Calculated properties

amorphous InGaZnO4 of low density (5.24 g/cm³), Zn atom (bonded to 4 O; 3.72 Å from the defect) at interstitial H (charge -1; as a hydroxyl; nearest metals Zn at 2.4 Å, Ga at 2.6 Å, In at 2.6 Å, In at 2.7 Å and Ga at 2.9 Å) by r2SCAN (remark: such values missed their lab check; a learned potential made the glass; metals trap two of the electrons, and in HSE06 such forms are almost never as stable as charge +1) → ⁶⁷Zn quadrupolar coupling constant C_Q 25.3 MHz, electric field gradient asymmetry parameter 0.29